Simulation summary

Calculations on antipolar orthorhombic (Pbca) Hf0.5Zr0.5O2 with Ga on 6.25% of the cation sites and compensating vacancies on 1.56% of the O sites (clamped to the polar phase's (001) plane at 0% biaxial strain, in its own lowest orientation, one quasi-random Hf15Zr15Ga2O63 cell) with r²SCAN (remark: not checked against measurements) yield a shortest edge of the pseudocubic cell of 5.017 Å, a middle edge of the pseudocubic cell of 5.038 Å and a longest edge of the pseudocubic cell of 5.264 Å. With r²SCAN, we obtain for polar orthorhombic ZrO2 (space group Pca2_1) with 12.5% of the cations replaced by In and 12.5% by Ta (stress-free, one quasi-random Zr24In4Ta4O64 cell, single domain, axis 1 the long one and 3 along the polarization as counted from fluorite) (remark: not checked against measurements) an elastic constant C11 of 279 GPa, an elastic constant C22 of 368 GPa, an elastic constant C33 of 360 GPa, an elastic constant C23 of 120 GPa, an elastic constant C13 of 74 GPa and an elastic constant C12 of 109 GPa. Calculations on an O atom (bonded to 1 In, 1 Ga and 1 Zn; 3.07 Å from the defect) at an O vacancy holding one H (charge +1; as H on metal; the missing O was bonded to 3 Ga; nearest metals Ga at 1.8 Å, Ga at 2.0 Å, Ga at 2.1 Å, Ga at 2.8 Å and Ga at 3.4 Å) in a-In–Ga–Zn–O with cation ratio In:Ga:Zn = 1:4:1 with r²SCAN (remark: not checked against measurements; a learned potential made the glass; without the cell's charged background, about 0.2 eV higher per unit of positive charge; with the core hole its sign may differ) yield an initial-state O 1s binding-energy shift (relative to its element's mean in the defect-free film) of -0.01 eV and an initial-state O 1s binding-energy shift (relative to the same atom without the defect) of 0.20 eV. Calculations on an N atom (in C8H26N4Zr; bonded to H, 2 C and Zr; donating an H bond to O) of reacted Zr(NMe2)4 (turned into C8H26N4Zr (with H2 from the slab, on O)) on α-cristobalite SiO2(101) slab with single (Q3) silanols at a coverage of 4.9 nm⁻² (coverage 0.61 per nm²) with PBEsol ΔSCF on r²SCAN+rVV10 geometries (remark: its lab check passed, but had no case like this; other products may be lower) yield a core-level N 1s binding energy (from the vacuum level of the adsorbate-free surface, calibrated to one measured line) of 404.69 eV.